DFT results

ordered CdS$_{0.2}$Te$_{0.8}$ (R3m) by MN12-SX -> calculated E$_{g}$^dir 1.042 eV
CsScCdI$_{6}$ (P312) by evGW0@r2SCAN -> calculated E$_{g}$^dir 4.784 eV
Sr$_{2}$CdBi$_{2}$ (Cmc2$_{1}$) by DD-r2SCANH+SOC -> calculated E$_{g}$^dir 0.181 eV
K2CdBr2Cl2 (C2/m) by HSE06 hybrid DFT -> calculated E$_{g}$^dir 4.741 eV
diindium trisulfide (I4$_{1}$md) by DFT-LDA -> calculated E$_{g}$^dir 1.692 eV; vs measured: In2S3 (β, I41/amd): smallest direct gap 2.03 eV (300 K, optical)
BeCd3Te3S (Cm), on the lattice of BeZn3Te3S by HSE06 hybrid DFT -> calculated E$_{g}$^dir 2.158 eV
P2Te5 (Fdd2) by r2SCAN meta-GGA (remark: doubtful: it relaxed to a cell whose proportions differ from the given one's by over 8%) -> calculated E$_{g}$^dir 1.278 eV
Si$_{2}$CSn (Fmm2), +3% biaxial strain in the (010) plane by HISS -> calculated E$_{g}$^dir 0.539 eV, energy relative to the unstrained structure 25.26 meV per atom, avg. in-plane stress (+ = tension) 7.011 GPa